Crystal	Space group	System	measured	Theory	Remark	Result
rhombohedral BiFeO3	-	(11-20)-plane biaxial strain: -1%	unstrained BiFeO3 (R3c): ordered moment 3.75 μB (for Fe)	PBEsol	-	hole eff. mass (directional harmonic avg.) 3.016 m₀; maximum spin magnetic moment on a single atom 3.502 μ_B; energy relative to the unstrained structure 1.210 meV per atom; mean in-plane stress σ_∥ (positive = tensile) -1.620 GPa
ordered Mg0.5Hg0.25Zn0.25S	I-42m, tetragonal	+1.5% shear, axes [100] and [001]	-	GLLB-SC	-	hole eff. mass (directional harmonic avg.) 0.567 m₀
ordered Ba0.5Sr0.5O2	C2/m, monoclinic	pressure: 12 GPa	-	r²SCAN	-	hole eff. mass (directional harmonic avg.) 2.456 m₀
C3H6N6O5	P2_1/c, monoclinic	pressure: 6 GPa	-	r²SCAN+D3(BJ)	-	hole eff. mass (directional harmonic avg.) 5.031 m₀
moganite (SiO2)	-	uniaxial strain ε = +1.5% along [100]	-	MGGAC	-	hole eff. mass (directional harmonic avg.) 3.152 m₀
Mg2SrUO6	R-3, rhombohedral	-	-	PBEsol+U+D4	doubtful	hole eff. mass (directional harmonic avg.) 2.776 m₀
C10H14N4O3	P-1, triclinic	pressure: 2 GPa	-	r²SCAN+D3(BJ)	doubtful	hole eff. mass (directional harmonic avg.) 6.886 m₀
ordered Mo0.25W0.75S2	Imm2, orthorhombic	uniaxial strain ε = -1% along [100]	-	rev-vdW-DF2	-	hole eff. mass (directional harmonic avg.) 0.734 m₀; energy relative to the unstrained structure 1.380 meV per atom; stress along the uniaxial loading direction (positive for tension) -2.347 GPa
SnW2O8	P-3m1, trigonal	-	-	N12	-	hole eff. mass (directional harmonic avg.) 3.015 m₀
Sn3PtS7Te	R3m, rhombohedral	-	-	r²SCAN	-	hole eff. mass (directional harmonic avg.) 0.885 m₀
CdI2-type SiS2	P-3m1, trigonal	+4.5% shear, axes [0001] and [11-20]	-	rev-vdW-DF2	doubtful	hole eff. mass (directional harmonic avg.) 0.618 m₀
Y3GaO6	Cmc2_1, orthorhombic	uniaxial strain ε = +0.8% along [100]	-	r²SCAN	doubtful	hole eff. mass (directional harmonic avg.) 1.886 m₀
Li7VO6	R3	-	-	PBEsol	-	hole eff. mass (directional harmonic avg.) 1.088 m₀
BaNb2O6	Pmma, orthorhombic	(010)-plane biaxial strain: -0.8%	-	r²SCAN	doubtful	hole eff. mass (directional harmonic avg.) 2.077 m₀
ordered CdGe0.5Si0.5N2	I-42m, tetragonal	(001)-plane biaxial strain: -1.5%	-	PBEsol	-	hole eff. mass (directional harmonic avg.) 1.313 m₀; energy relative to the unstrained structure 4.986 meV per atom; mean in-plane stress σ_∥ (positive = tensile) -4.060 GPa
Cs2Rb2HgSb2	R-3m, rhombohedral	(0001)-plane biaxial strain: -2%	-	PBEsol	-	hole eff. mass (directional harmonic avg.) 1.065 m₀; energy relative to the unstrained structure 3.056 meV per atom; mean in-plane stress σ_∥ (positive = tensile) -0.485 GPa
Ta2O5	C2/m, monoclinic	uniaxial strain ε = +1.6% along [001]	-	PBEsol	-	hole eff. mass (directional harmonic avg.) 1.260 m₀; energy relative to the unstrained structure -0.018 meV per atom; stress along the uniaxial loading direction (positive for tension) 0.145 GPa
SnGe2Br6	C2/m, monoclinic	-	-	mTASK	doubtful	hole eff. mass (directional harmonic avg.) 1.507 m₀
C34H16	P2_1/c, monoclinic	(001)-plane biaxial strain: -2.25%	-	PBEsol+D3(BJ)	-	hole eff. mass (directional harmonic avg.) 2.866 m₀
Hg2Zn5S7	R3m, rhombohedral	-	-	PBEsol	-	hole eff. mass (directional harmonic avg.) 0.322 m₀
NaLiTlPO4	I-4, tetragonal	-	-	WC	doubtful	hole eff. mass (directional harmonic avg.) 1.104 m₀
Tl3NbO4	I-42m, tetragonal	-	-	LDA	-	hole eff. mass (directional harmonic avg.) 0.960 m₀
SrWO4	P2/c, monoclinic	-	-	PBEsol	-	hole eff. mass (directional harmonic avg.) 1.807 m₀
Na4ZnP2	R-3m, rhombohedral	-	-	PBEsol	-	hole eff. mass (directional harmonic avg.) 0.816 m₀